Calculated properties

| Compound | System | Theory | Remark | Result |
|---|---|---|---|---|
| reaction Ru(C6H6)(chd)* → Ru(cyclo[CH2CHCHCHCHCH])(C6H6)* + H* on Ru(0001) | chd: 1,3-cyclohexadiene | rev-vdW-DF2 | this method missed its lab check | activation energy from the adsorbed reactant 1.25 eV; energy of the activated complex relative to the reactant in the gas phase -0.51 eV |
| reaction Mo((CH3)3CN)2(N(CH3)2)2* → Mo(CH3C(CH2)(CH3)N)((CH3)3CN)(N(CH3)2)2* + H* on Mo(110) precovered with 9.1 H per nm² | supercell area of 1.75 nm² | RPBE//rev-vdW-DF2 | the reactant is unbound in this method, so this means little | activation energy from the adsorbed reactant 1.12 eV |
| CCHCHCC(C)O* dissociation into CHCHCC(C)O* and C* on Ir(211) | - | RPBE//rev-vdW-DF2 | - | activation energy from the adsorbed reactant 1.28 eV |
| surface decomposition of MoO2* to MoO* + O* on the Si termination of tetragonal-phase MoSi2(112) | - | RPBE//rev-vdW-DF2 | a much lower path may exist | activation energy from the adsorbed reactant 1.38 eV |